bond cleavage in NH3* to yield NH2* and H* on Mo(110) with an acetylacetonate adlayer of 1.7 ligands nm⁻² (1.75 nm² cell, acac: acetylacetonate) was studied in rev-vdW-DF2 (remark: the search may have missed a lower arrangement of the layer), where its N-H distance in the transition state (breaking bond) equals 1.37 Å, its magnitude of the transition state's imaginary frequency (rigid slab) equals 1293 cm-1, its net Bader charge on the adsorbate in the transition state equals -0.31 e and its zero-point correction to the forward barrier equals -0.19 eV. the loss of one H atom from adsorbed N2H4 to the Ir(111) surface, leaving NH2NH* and H*, at a PF3 precoverage of 2.9 per nm² (1.03 nm² cell) was studied in rev-vdW-DF2, where its N-H distance in the transition state (breaking bond) equals 1.49 Å, its magnitude of the transition state's imaginary frequency (rigid slab) equals 1038 cm-1, its net Bader charge on the adsorbate in the transition state equals 0.09 e and its zero-point correction to the forward barrier equals -0.20 eV. Within rev-vdW-DF2, the reaction NH3* + F* → NH2* + HF* on the Si/Ti-terminated Ti5Si3(0001) surface (remark: the program warned about an electronic state) is found to have a N-H distance in the transition state (breaking bond) of 2.29 Å, a H-F distance in the transition state (forming bond) of 0.95 Å, a magnitude of the transition state's imaginary frequency (rigid slab) of 375 cm-1, a net Bader charge on the adsorbate in the transition state of -0.73 e and a zero-point correction to the forward barrier of -0.14 eV. Within rev-vdW-DF2, the reaction NH3* + I* → NH2* + HI* on Al-terminated D023-ZrAl3(110) is found to have a N-H distance in the transition state (breaking bond) of 1.79 Å, a H-I distance in the transition state (forming bond) of 1.73 Å, a magnitude of the transition state's imaginary frequency (rigid slab) of 334 cm-1, a net Bader charge on the adsorbate in the transition state of -0.84 e and a zero-point correction to the forward barrier of -0.18 eV. the reaction Hf(CH3O)(MeCp)2(NH)* → Hf(CH3OH)(MeCp)2N* on Hf/N-terminated HfN(100) was studied in rev-vdW-DF2, where its N-H distance in the transition state (breaking bond) equals 1.55 Å, its O-H distance in the transition state (forming bond) equals 1.13 Å, its magnitude of the transition state's imaginary frequency (rigid slab) equals 717 cm-1, its net Bader charge on the adsorbate in the transition state equals -0.78 e and its zero-point correction to the forward barrier equals -0.05 eV.